Computed values

TaPb₂ScO₆ [Imm2, no. 44], ordered, space group Pmm2, 100% unlike pairs | r²SCAN (remark: doubtful: it includes the strain energy of another functional's geometry) | energy relative to the Amm2 order: -20.06 meV/atom
AlIn₃P₂N₂ [Imm2, no. 44] | RPBE (remark: doubtful: it includes the strain energy of another functional's geometry) | energy relative to the Amm2 order: -20.64 meV/atom
Ti₂LaKO₆ [Fm-3m, no. 225] | GGA-PBE | energy relative to the Amm2 order: 56.21 meV/atom
Zr₂SrBaO₆ [P4/mmm, no. 123] | rigid-ion Morse (force field) (remark: doubtful) | energy relative to the Amm2 order: 0.308 meV/atom
ordered Hf₀.₂₅Zr₀.₇₅O₂ [P-42m, no. 111] | GGA-PBE | energy relative to the Amm2 order: 0.077 meV/atom
Ta₃CN₂ [Cm, no. 8] | LDA (remark: doubtful: it includes the strain energy of another functional's geometry) | energy relative to the Amm2 order: 0.175 meV/atom
HfZrRe2Si2 [Pm] | PW91 (remark: doubtful: it includes the strain energy of another functional's geometry) | energy relative to the Amm2 order: -0.236 meV/atom